Simulation summary

compound & case & theory & remark & result \\
\hline
beta-silicon nitride & C$_{Si}$–C$_{Si}$ center, charge -4, C1 but nearly Cs symmetry, local vibrational mode: the 2nd highest of 5 found about its light atoms & RPBE at r²SCAN's lattice & the structure may be metastable in r2SCAN; further local modes may be missing & harmonic wavenumber 1402 cm-1 \\
(101)-oriented alpha-cristobalite SiO$_{2}$ with 4.9 Q3 Si-OH surface sites per nm² & band of the O-H stretch of weakly hydrogen-bonded OH bonded to Si (the higher in wavenumber of 2 such; 2 modes per cell) at the reacting site before the step O-HfCl3* + N2H4 → O-HfCl2(NHNH2)* + HCl (earlier: HfCl4 binds at O-H and loses Cl as HCl), 1.6 nm² cell & PBEsol & such values missed their lab check in r2SCAN+rVV10 & harmonic wavenumber (intensity-weighted mean) 3598 cm-1 \\
silicon (001) (clean, 2x1 reconstruction) & band of the umbrella of SiH3 bonded to Ge (one mode per cell) at the reacting site after the step SiH4(g) → SiH3* + H* (at neighbouring atoms of two dimers in one row (bare Si and bare Ge)), 2.4 nm² cell & r²SCAN+rVV10 & the product may have lower forms & harmonic wavenumber 850 cm-1; harmonic wavenumber with D in place of H 630 cm-1 \\
hydroxylated monoclinic HfO$_{2}$(-111) slab carrying 2.3 bridging and 2.3 terminal OH groups per square nanometer & band of the antisymmetric deformation of CH3 bonded to C (2 modes per cell) at the reacting site after the step O-H* + ZnEt2 → O-ZnEt* + C2H6, 1.3 nm² cell & r²SCAN+rVV10 & such values missed their lab check in r2SCAN+rVV10; the product may have lower forms & harmonic wavenumber (intensity-weighted mean) 1496 cm-1; harmonic wavenumber with D in place of H 1077 cm-1 \\
H-saturated Ge(100)-2×1 (two H per dimer, one on each Ge) & band of the rock of CH3 bonded to Si (the highest in wavenumber of 3 such; 3 modes per cell) at the reacting site after the step Ge-H* + SiMe3(NMe2) → Ge-SiMe3* + HNMe2, 1.3 nm² cell & r²SCAN+rVV10 & the product may have lower forms & harmonic wavenumber (intensity-weighted mean) 847 cm-1; harmonic wavenumber with D in place of H 705 cm-1 \\
4H-silicon carbide & Sc$_{Si}$–C$_{i}$ center, 4H polytype, charge -1, Cs symmetry, local vibrational mode: the highest of 3, mainly a stretch of C-C & PBEsol at r²SCAN's lattice & - & harmonic wavenumber 1473 cm-1 \\
(0001)-oriented α-Al$_{2}$O$_{3}$ with a hydroxylated surface (15.3 bridging OH sites/nm²) & band of the O-H stretch of hydrogen-bonded OH bonded to two Al and Hf (the lower in wavenumber of 2 such; one mode per cell) at the reacting site after the step O-HfCl3* + H2O → O-HfCl2(OH)* + HCl (earlier: HfCl4 binds at O-H and loses Cl as HCl), 1.4 nm² cell & PBEsol & such values missed their lab check in r2SCAN+rVV10; the product may have lower forms & harmonic wavenumber 3164 cm-1 \\